Computed values

CaLi3Zn8 [P3m1, no. 156] by DFT (r2SCAN) → maximum ρλ over the transport axes 19.5 ×10⁻¹⁶ Ω m²
scheelite-type H4NO4Tc by r²SCAN+rVV10 shifted to the HSE06 gap → n(E ⊥ c) at 589 nm 1.99, refractive index along the c axis at 589 nm 1.97
AuNiSi2Y [I-4m2, no. 119] by DFT (r2SCAN) → average QTAIM charge of Y 1.74 e, average QTAIM charge of Ni -0.29 e, average QTAIM charge of Au -1.35 e, average QTAIM charge of Si -0.05 e
MgPd9Zn2 [P4/mmm, no. 123] by DFT (r2SCAN) → palladium 4d density of states at the Fermi energy per eV per palladium atom 1.07, zinc 3d density of states at the Fermi energy per eV per zinc atom 0.012